band alignment (HSE06, as a correction to r2SCAN+rVV10) predicts that the (01-12) surface of MgSnF6 (R-3) (against: Si) has a HSE06 conduction band offset at the most stable surface relative to Si of -0.40 eV, a VBO relative to Si (HSE06, lowest-energy facet, positive for a VBM below that of Si) of 7.09 eV and a min(CBO, VBO) vs. Si (HSE06) of -0.40 eV.
band alignment (HSE06, as a correction to r2SCAN+rVV10) gives the TbCsTeCl₂(101) surface (Pnma) (against: Si) (remark: 4f levels left out) a HSE06 conduction band offset at the most stable surface relative to Si of 2.00 eV, a VBO relative to Si (HSE06, lowest-energy facet, positive for a VBM below that of Si) of -0.54 eV and a min(CBO, VBO) vs. Si (HSE06) of -0.54 eV.
band alignment (HSE06, as a correction to r2SCAN+rVV10) gives the CrSrF₄(100) surface (I4/mcm) (against: Si) a HSE06 conduction band offset at the most stable surface relative to Si of 2.49 eV, a VBO relative to Si (HSE06, lowest-energy facet, positive for a VBM below that of Si) of 0.71 eV and a min(CBO, VBO) vs. Si (HSE06) of 0.71 eV.